| compound | symmetry | functional | result |
|---|---|---|---|
| Co₃U₂Ge | P6₃/mmc | DFT (r2SCAN) | real part of the dielectric function at 633 nm 1.2; imaginary part of the dielectric function at 633 nm 38 |
| VSbS3 | Pnma | r2SCAN+rVV10 | ∂Eg/∂p 4.8 meV/GPa; calculated change in band gap per unit volumetric strain -0.18 eV; calculated slope of the minimum direct gap vs. ln(V/V0) -0.25 eV; relative change in magnetic moment per unit volumetric strain, (dM/M)/(dV/V) 0.18; hydrostatic bulk modulus 38.7 GPa |
| TlRuAcH₆ | P3m1 | hybrid DFT (HSE06) | calculated lowest direct bandgap 2.59 eV; calculated band gap with SOC 2.47 eV; calculated Eg^dir (with SOC) 2.47 eV |
| C₁₈H₃₂Cl₂CoN₁₂O₄ | P-1 | r2SCAN+rVV10 | net magnetization 0.04 Bohr magnetons per atom |